Computed values

Task: estimate the TASK result for an O vacancy with 2 N in place of 2 O beside it near the interface of amorphous HfO2 on monolayer WSe2 (2.0 Å into the amorphous HfO2 from interface 1) (remark: one site in one model; the defect moves or rebonds away from this site; a nearby site is lower; a lower state of another sort isn't counted; includes a wider rearrangement of the stack; the same calculation in HSE06 missed its lab check).
Answer: E(+1/0) − Ev, 1L-WSe2 0.88 eV

Task: estimate the r2SCAN+rVV10 result for an O vacancy in the near-interface region of amorphous Al2O3 on a single WSe2 layer (d = 2.1 Å from interface 2 into a-Al2O3, local coordination 3 × Al) (remark: one site in one model; one charge is only metastable; the same calculation in HSE06 missed its lab check).
Answer: E(+1/0) − Ev, 1L-WSe2 -0.56 eV